tetragonal Ta4N3 (I4/mmm, tetragonal), Ni impurity, ordered alloy, rich limits from the elemental phases or the onset of spontaneous vacancy formation, competing phases neglected by optB86b-vdW on r²SCAN geometries (remark: the same calculation in r2SCAN missed its lab check) => activation energy for Ta-vacancy-mediated diffusion at equilibrium under Ta-rich conditions, referenced to the most stable site 4.51 eV, activation energy for Ta-vacancy-mediated diffusion at equilibrium under N-rich conditions, referenced to the most stable site 3.72 eV
TaSi2 (P6222), dissolved Cu, rich limits set by the pure elements or spontaneous vacancies, ignoring other compounds by RPBE on r²SCAN geometries (remark: the same calculation in r2SCAN missed its lab check; this route is in doubt) => activation energy for Ta-vacancy-mediated diffusion at equilibrium under Ta-rich conditions, referenced to the most stable site 10.95 eV, activation energy for Ta-vacancy-mediated diffusion at equilibrium under Si-rich conditions, referenced to the most stable site 7.62 eV
trigonal Ta2C (P-3m1, trigonal), Ag impurity, Δμ_i ≤ 0 and vacancy E_f ≥ 0 as the only bounds on the rich limits, no limits from other compounds by optB86b-vdW on r²SCAN geometries (remark: the same calculation in r2SCAN missed its lab check) => activation energy for Ta-vacancy-mediated diffusion at equilibrium under Ta-rich conditions, referenced to the most stable site 7.62 eV, activation energy for Ta-vacancy-mediated diffusion at equilibrium under C-rich conditions, referenced to the most stable site 6.63 eV
hexagonal TaN (P-6m2, hexagonal), Ru impurity, Δμ_i ≤ 0 and vacancy E_f ≥ 0 as the only bounds on the rich limits, no limits from other compounds by PBEsol on r²SCAN geometries (remark: the same calculation in r2SCAN missed its lab check) => activation energy for Ta-vacancy-mediated diffusion at equilibrium under Ta-rich conditions, referenced to the most stable site 6.27 eV, activation energy for Ta-vacancy-mediated diffusion at equilibrium under N-rich conditions, referenced to the most stable site 3.60 eV
trigonal Ta2N (P-31m, trigonal), Mn impurity, Δμ_i ≤ 0 and vacancy E_f ≥ 0 as the only bounds on the rich limits, no limits from other compounds by PBEsol on r²SCAN geometries (remark: the same calculation in r2SCAN missed its lab check) => activation energy for Ta-vacancy-mediated diffusion at equilibrium under Ta-rich conditions, referenced to the most stable site 5.53 eV, activation energy for Ta-vacancy-mediated diffusion at equilibrium under N-rich conditions, referenced to the most stable site 3.94 eV
cubic TaC (Fm-3m, cubic), Ni impurity, Δμ_i ≤ 0 and vacancy E_f ≥ 0 as the only bounds on the rich limits, no limits from other compounds by optB86b-vdW on r²SCAN geometries (remark: the same calculation in r2SCAN missed its lab check; this route is in doubt) => activation energy for Ta-vacancy-mediated diffusion at equilibrium under Ta-rich conditions, referenced to the most stable site 8.18 eV, activation energy for Ta-vacancy-mediated diffusion at equilibrium under C-rich conditions, referenced to the most stable site 6.43 eV